First-principles data

We ran r²SCAN+rVV10 on the GaAlS$_2$Se(010) surface (space group Cm) (film 5.6 angstroms in thickness) (remark: doubtful: the cells may differ in a second way, such as a distortion that only some of them made, so their differences needn't come from the stated change) and found that its calculated electronic band gap is 2.47 eV.
When MgSn2Pb2Se5 (space group Cm) is calculated with HSE06, the formation enthalpy is -0.66 eV atom⁻¹.
When a neutral Ti vacancy (15-fold site) in Ti3AlC (space group Cmcm) (30-atom cell, from the pure elements) is calculated with r2SCAN, the E$_{form}$ is 4.45 eV.
When the $\mathrm{Te_{Sb}}$ defect in Ba$_4$SbBiO (space group I4mm) (1 in every 5 substituted) is calculated with B1WC, the highest spin magnetic moment among all atomic sites is 0.012 μB.
When the Cd$_3$Hg$_2$Se$_2$Te$_3$(010) surface (space group Cm) (film 9.0 angstroms in thickness) is calculated with PBEsol, the specific surface energy is 0.22 J/m^2.
When H substituting for O (site 3 of 3) in MgSeO4 (space group Pnma) (1 in 32) is calculated with r²SCAN+D4, the total spin magnetic moment of the cell is 1 μB and the highest spin magnetic moment among all atomic sites is 0.330 μB.
When Ti$_5$Mn$_4$Fe intermetallic (space group P4/mmm) is calculated with PBEsol, the magnetization M is 0.03 μB per atom.
We ran r2SCAN on a neutral O vacancy (site 4 of 4) in WTi2IrO8 (space group Cmm2) (24-atom cell) and found that its average nearest-neighbor outward relaxation at the defect site is -0.040 Å and its greatest distance moved by any host atom is 0.282 Å.
When the neutral $\mathrm{V_{Te}}$ defect in CaTlTeI (space group R3m) (relative to the pure elements, supercell of 28 atoms) is calculated with SevenNet-l3i5 (machine-learned potential) (remark: doubtful: it includes the strain energy of another functional's geometry), the E$_{form}$ is 2.29 eV.
We ran MS0 on a 2D form of Mo$_3$S$_5$Te (remark: doubtful) and found that its E$_{vac}$ − E$_{CBM}$ is 3.66 eV.
We ran r²SCAN+SOC on the neutral $\mathrm{He_{i}}$ defect in iridium boride (Ir$_3$B$_2$) (space group Fdd2) (30 atoms per supercell) and found that its N(E) within ~0.4 eV of E$_F$ is 0.506 states/eV per atom.
We ran r2SCAN on the (010) surface of SrAu2AgGe (space group Imm2) (9.0 Å film) and found that its average distance from each atom to its closest neighbor is 2.703 Å, its slab thickness d between the centres of the outermost atoms is 7.842 Å and its shortest interatomic distance d$_{min}$ is 2.489 Å.
We ran HSE03 on the (0001) face of potassium sodium mercury arsenide (K$_2$Na$_2$HgAs$_2$) (space group R$\bar{3}$m) (film 9.4 angstroms in thickness) (remark: doubtful: it includes the strain energy of another functional's geometry) and found that its specific surface energy is 0.11 J/m^2.
We ran HSE06 on the neutral $\mathrm{V_{Sc}}$ defect (9-fold site) in Sc$_5$Rh$_2$Au intermetallic (space group Fmmm) (relative to the pure elements, supercell of 32 atoms) (remark: doubtful: it includes the strain energy of another functional's geometry) and found that its E$_{form}$ is 2.07 eV.
When barium strontium thallium iodide (BaSrTl$_2$I$_6$) (space group R3) is calculated with r2SCAN, the lattice parameter a is 8.750 Å, the unit cell dimension c is 22.75 Å, the calculated density is 4.608 g/cm3, the average distance from each atom to its closest neighbor is 3.356 Å and the average nearest-neighbor distance around Tl (CN = 6) is 3.535 Å.
When zirconium palladium oxide (ZrPd$_2$O$_6$) (space group P$\bar{3}$1m) is calculated with HISS, the calculated lowest direct bandgap is 3.825 eV.
We ran HSE06 on the (100) face of scandium copper selenide (ScCuSe$_2$) (space group C2/m) (film 12.5 angstroms in thickness) and found that its average distance from each atom to its closest neighbor is 2.469 Å, its slab thickness d between the centres of the outermost atoms is 10.37 Å and its shortest interatomic distance d$_{min}$ is 2.340 Å.
We ran SevenNet-l3i5 (machine-learned potential) on a neutral Ni vacancy in Ni3Al (space group P63/mmc) (24-atom cell, Ni-rich) and found that its E$_{form}$ is 1.36 eV.
We ran r²SCAN+rVV10 on the $\mathrm{Bi_{W}}$ defect in tungsten chromium oxide (WCrO$_4$) (space group Cmmm) (1 in every 4 substituted) (remark: not the ground state) and found that its N(E) within ~0.4 eV of E$_F$ is 0.079 states/eV per atom, its spin polarization near E$_F$ is 83.07 %, its total spin magnetic moment of the cell is 13 μB and its highest spin magnetic moment among all atomic sites is 2.528 μB.
When the $\mathrm{N_{O}}$ defect (next to 2 Ir) in barium calcium iridium oxide (Ba$_3$CaIr$_2$O$_9$) (space group P$\bar{3}$m1) (N doping level: 3.7%) is calculated with HSE06, the N(E) within ~0.4 eV of E$_F$ is 0.037 states/eV per atom, the spin polarization near E$_F$ is -95.83 %, the total spin magnetic moment of the cell is 9 μB and the highest spin magnetic moment among all atomic sites is 1.142 μB.
When the CaBiS$_2$Cl(100) surface (space group C2/m) (film 19.7 angstroms in thickness) is calculated with BEEF-vdW, the E$_{vac}$ − E$_{CBM}$ is 4.31 eV.
We ran HSE06 on the neutral $\mathrm{Ge_{Sb}}$ defect in Sc$_2$GeSb$_2$Te$_7$ (space group P$\bar{3}$m1) (36 atoms per supercell) and found that its calculated maximum bandgap in the neighbourhood of the Fermi energy is 0.472 eV and its calculated energy separation between the highest filled and lowest empty states is 0.000 eV.
When the (110) surface of Sc4Pd5Ag (space group P4/mmm) (7.0 Å film) is calculated with HSE06, the N(E) within ~0.2 eV of E$_F$ is 0.429 states/eV per atom.
When the (11-20) surface of Ca2AgAuAs2 (space group P-6m2) (4.4 Å film) is calculated with r2SCAN, the average distance from each atom to its closest neighbor is 2.666 Å, the slab thickness d between the centres of the outermost atoms is 2.636 Å and the shortest interatomic distance d$_{min}$ is 2.533 Å.